According to DFT (r2SCAN), a Zn atom (bonded to 4 O; 3.61 Å from the defect) at interstitial H (charge +1; as a hydroxyl; nearest metals In at 2.6 Å, In at 2.6 Å, In at 2.7 Å, Ga at 2.8 Å and Ga at 2.8 Å) in low-density amorphous InGaZnO4 (5.53 g/cm³) (remark: such values missed their lab check; a learned potential made the glass; includes a lasting rearrangement of the glass) has a ⁶⁷Zn quadrupole coupling constant (C_Q) of 32.0 MHz and an electric field gradient asymmetry parameter of 0.56.

At the HSE06 on r²SCAN geometries level, a Zn atom (bonded to 3 O; 2.52 Å from the defect) at interstitial H (charge -1; as a hydroxyl; nearest metals Zn at 2.4 Å, Zn at 2.5 Å, Ga at 2.8 Å, Ga at 2.9 Å and Zn at 2.9 Å) in a-InGaZnO (In:Ga:Zn = 1:3:6) (remark: such values missed their lab check; a learned potential made the glass; it may ionize in a larger cell; metals trap two of the electrons, and in HSE06 such forms are almost never as stable as charge +1) shows a ⁶⁷Zn quadrupole coupling constant (C_Q) of -22.9 MHz.